When a surface Ga atom (bonded to 3 As, and to O of the adsorbate; 0.5 Å below the adsorbate-free surface's top heavy atom) beside intact adsorbed MeOH on clean (110)-oriented GaAs surface (coverage 0.74 × 10¹⁴ cm⁻²) is calculated with PBEsol ΔSCF on r2SCAN+rVV10 geometries (remark: its lab check passed, but had no case like this; its calibration, in a metal, may not carry over), the EB(Ga 2p3/2) (adsorbate-free surface E_vac = 0, calibrated to one experimental line) is 1121.83 eV.

We ran r2SCAN ΔSCF on r2SCAN+rVV10 geometries on a Ga atom (bonded to 3 C, and to O of the surface) of intact adsorbed GaMe3 on hydroxylated α-Al2O3(0001), with 15.3 bridging OH per nm² (coverage 0.73 per nm²) (remark: its lab check passed, but had no case like this; its calibration, in a metal, may not carry over) and found that its EB(Ga 2p3/2) (adsorbate-free surface E_vac = 0, calibrated to one experimental line) is 1120.93 eV.

We ran PBEsol ΔSCF on r2SCAN+rVV10 geometries on a Ga atom (bonded to 3 C, and to Si of the surface) of intact adsorbed GaMe3 on bare Si(100), with buckled dimers (p(2×2)) (coverage 0.85 per nm²) (remark: its lab check passed, but had no case like this; its calibration, in a metal, may not carry over; at best metastable, as a reacted form is lower) and found that its EB(Ga 2p3/2) (adsorbate-free surface E_vac = 0, calibrated to one experimental line) is 1120.10 eV.

We ran r2SCAN ΔSCF on r2SCAN+rVV10 geometries on a surface Ga atom (bonded to 3 N, and to N of the adsorbate; level with the adsorbate-free surface's top heavy atom; Ga-N 1.92 to 1.95 Å, Ga-adsorbate N 2.02 Å; one of 2 alike) beside the adsorbed product of the step Hf(NMe2)4 → Hf(NMe2)3* + NMe2* on clean (10-10)-oriented GaN surface (coverage 1.01 × 10¹⁴ cm⁻²) (remark: its lab check passed, but had no case like this; its calibration, in a metal, may not carry over; the product may have lower forms) and found that its EB(Ga 2p3/2) (adsorbate-free surface E_vac = 0, calibrated to one experimental line) is 1122.08 eV.